Calculations on the initial uptake of tricarbonyl(trimethylenemethane)ruthenium after the inhibitor (dimethylamino)trimethylsilane (100 Pa; a layer with a one-molecule gap in each cell wherever it stays) on bare Ru(0001) versus amorphous Si3N4 with 4.3 F and 4.3 NH per nm² (precursor at 10 Pa) with transition-state theory on rev-vdW-DF2//r2SCAN+rVV10 (no better than guessing on published processes) (remark: this method missed its lab check on sticking probabilities; first steps on ideal surfaces, not a film's selectivity; one patch of a glass that a learned potential made; the limits are for a further step that takes 1 s or no time; the slab has a lower form; this approach missed its lab check on selectivity; uptake on Ru(0001) may be too high; uptake on fluorinated Si3N4 may be too low) yield a lower limit of log10 of the uptake rate on Ru(0001) over that on fluorinated Si3N4 (250 °C) of 13.3, a lower limit of log10 of the uptake rate on Ru(0001) over that on fluorinated Si3N4 (350 °C) of 11.9, a upper limit of log10 of the uptake rate on Ru(0001) over that on fluorinated Si3N4 (250 °C) of 16.2 and a upper limit of log10 of the uptake rate on Ru(0001) over that on fluorinated Si3N4 (350 °C) of 15.1.